DFT results

WGe2 [No. 139] | DFT-r2SCAN | resistivity rise at 300 K: 0.37 % per K | resistivity at 77 K: 4.0 μΩ cm | resistivity of 8nm wire along best of three axes at 300 K: 36 μΩ cm | current weighted mean free path at 300 K: 15 nm | Drude lifetime at 300 K: 22 fs | electronic thermal conductivity by Wiedemann Franz at 300 K: 27 W/(m K)
Cu3Au-type ZnPt3 | DFT-r2SCAN | resistivity rise at 300 K: 0.35 % per K | resistivity at 77 K: 2.9 μΩ cm | resistivity of 8nm wire along best of three axes at 300 K: 23 μΩ cm | current weighted mean free path at 300 K: 5.6 nm | Drude lifetime at 300 K: 7.7 fs | electronic thermal conductivity by Wiedemann Franz at 300 K: 50 W/(m K)
Rh14Sr5B10 [No. 69] | DFT-PBEsol | resistivity rise at 300 K: 0.42 % per K | resistivity at 77 K: 2.6 μΩ cm | resistivity of 8nm wire along best of three axes at 300 K: 43 μΩ cm | current weighted mean free path at 300 K: 20 nm | Drude lifetime at 300 K: 37 fs | electronic thermal conductivity by Wiedemann Franz at 300 K: 32 W/(m K)
Ta [No. 113] | DFT-r2SCAN | resistivity rise at 300 K: 0.35 % per K | resistivity at 77 K: 38 μΩ cm | resistivity of 8nm wire along best of three axes at 300 K: 190 μΩ cm | current weighted mean free path at 300 K: 1.9 nm | Drude lifetime at 300 K: 7.1 fs | electronic thermal conductivity by Wiedemann Franz at 300 K: 3.7 W/(m K)
CuErSb2 [No. 129] | DFT-r2SCAN | resistivity rise at 300 K: 0.35 % per K | resistivity at 77 K: 4.0 μΩ cm | resistivity of 8nm wire along best of three axes at 300 K: 35 μΩ cm | current weighted mean free path at 300 K: 9.7 nm | Drude lifetime at 300 K: 9.1 fs | electronic thermal conductivity by Wiedemann Franz at 300 K: 37 W/(m K)
D03 W3Ta | PBEsol+SOC | resistivity rise at 300 K: 0.37 % per K | resistivity at 77 K: 0.65 μΩ cm | resistivity of 8nm wire along best of three axes at 300 K: 20 μΩ cm | current weighted mean free path at 300 K: 23 nm | Drude lifetime at 300 K: 22 fs | electronic thermal conductivity by Wiedemann Franz at 300 K: 150 W/(m K)
CrB-type PtNd | DFT-r2SCAN | resistivity rise at 300 K: 0.34 % per K | resistivity at 77 K: 3.1 μΩ cm | resistivity of 8nm wire along best of three axes at 300 K: 20 μΩ cm | current weighted mean free path at 300 K: 8.4 nm | Drude lifetime at 300 K: 12 fs | electronic thermal conductivity by Wiedemann Franz at 300 K: 50 W/(m K)
AuCuBa2 [No. 26] | DFT-r2SCAN | resistivity rise at 300 K: 0.34 % per K | resistivity at 77 K: 16 μΩ cm | resistivity of 8nm wire along best of three axes at 300 K: 79 μΩ cm | current weighted mean free path at 300 K: 5.1 nm | Drude lifetime at 300 K: 13 fs | electronic thermal conductivity by Wiedemann Franz at 300 K: 11 W/(m K)
Ir3YB2 [No. 191] | DFT-r2SCAN | resistivity rise at 300 K: 0.36 % per K | resistivity at 77 K: 10 μΩ cm | resistivity of 8nm wire along best of three axes at 300 K: 35 μΩ cm | current weighted mean free path at 300 K: 4.4 nm | Drude lifetime at 300 K: 5.2 fs | electronic thermal conductivity by Wiedemann Franz at 300 K: 15 W/(m K)
YPd2Ge2 [I4/mmm] | DFT-r2SCAN | resistivity rise at 300 K: 0.35 % per K | resistivity at 77 K: 4.0 μΩ cm | resistivity of 8nm wire along best of three axes at 300 K: 19 μΩ cm | current weighted mean free path at 300 K: 6.2 nm | Drude lifetime at 300 K: 7.9 fs | electronic thermal conductivity by Wiedemann Franz at 300 K: 36 W/(m K)
Ni2Si [No. 59] | DFT-r2SCAN | resistivity rise at 300 K: 0.38 % per K | resistivity at 77 K: 1.5 μΩ cm | resistivity of 8nm wire along best of three axes at 300 K: 20 μΩ cm | current weighted mean free path at 300 K: 13 nm | Drude lifetime at 300 K: 23 fs | electronic thermal conductivity by Wiedemann Franz at 300 K: 63 W/(m K)
NdPt5 [P6/mmm] | DFT-r2SCAN | resistivity rise at 300 K: 0.34 % per K | resistivity at 77 K: 4.8 μΩ cm | resistivity of 8nm wire along best of three axes at 300 K: 20 μΩ cm | current weighted mean free path at 300 K: 4.7 nm | Drude lifetime at 300 K: 8.0 fs | electronic thermal conductivity by Wiedemann Franz at 300 K: 33 W/(m K)